DFT results

| Formula | Space group | Method | Result |
|---|---|---|---|
| C₁₈H₁₉N | C2 | r2SCAN+rVV10 | hole band mass in a direction inclined at 9° to [100] 14 m_0; hole mass 9° off the ab-plane normal 22 m_0; m*h,b 22 m_0 |
| Cs₂Pd(NO₂)₂Cl₂ | P1̄ | DFT (r2SCAN) | hole band mass in a direction inclined at 19° to [100] 14 m_0; hole effective mass at 15° from the normal to the ac plane 22 m_0; effective hole mass 20° away from the [101̄] direction 31 m_0 |
| TaVO₅ | Pnma | DFT (r2SCAN) | m*h,b 1.2 m_0; hole effective mass along c 5.2 m_0; a-axis hole effective mass 21 m_0 |
| Na₆Ge₂Se₇ | C2/c | r2SCAN+rVV10 | effective hole mass 19° away from the [101̄] direction 1.1 m_0; effective hole mass 10° away from the [101] direction 10 m_0; m*h,b 10 m_0 |
| NaHgAsO4 | Cmcm | DFT (r2SCAN) | m*h,b 1.2 m_0; hole effective mass along c 1.3 m_0; a-axis hole effective mass 5.0 m_0 |
| LiAuO2 | I4122 | DFT (r2SCAN) | hole effective mass mh* in the (001) plane 5.2 m_0; hole effective mass along c 7.1 m_0 |
| C₁₁H₂₂INO₂ | P2₁ | r2SCAN+rVV10 | m*h,b 3.3 m_0; mh at 6° to the (100) plane normal 41 m_0 |
| kukharenkoite-(La) (Ba₂La(CO₃)₃F) | - | DFT (r2SCAN) | m*h,b 1.5 m_0; a-axis hole effective mass 2.9 m_0 |
| RbVBr3 | P63/mmc | r2SCAN+U+rVV10 | hole effective mass mh* in the (001) plane 7.9 m_0; hole effective mass along c 4.9 m_0 |
| RbLiSO3·2H2O | Cm | DFT (r2SCAN) | hole effective mass along c 1.8 m_0 |
| Cs₂LaLuS₄ | P3̄m1 | r2SCAN+rVV10 | hole effective mass mh* in the (001) plane 2.6 m_0; hole effective mass along c 7.0 m_0 |
| NaSrAmWO₆ | Cm | DFT (r2SCAN) | hole effective mass along c 3.9 m_0; effective hole mass mh along the reciprocal axis a* 13 m_0; m*h,b 16 m_0 |
| KPb₂InCl₆ | R3 | r2SCAN+rVV10 | hole effective mass mh* in the (001) plane 3.4 m_0; hole effective mass along c 1.8 m_0 |
| C₈H₁₆Ba₂O₁₄ | P1̄ | r2SCAN+rVV10 | effective hole mass 2° away from the [101] direction 2.4 m_0; effective hole mass 22° away from the [101̄] direction 5.9 m_0 |
| PtI4 | Pbca | r2SCAN+rVV10 | hole effective mass along c 1.6 m_0; a-axis hole effective mass 2.5 m_0; m*h,b 3.4 m_0 |
| TlTaOBr₂Cl₂ | C2 | r2SCAN+rVV10 | hole mass 4° off the ab-plane normal 0.34 m_0; hole band mass in a direction inclined at 4° to [100] 1.1 m_0; m*h,b 1.4 m_0 |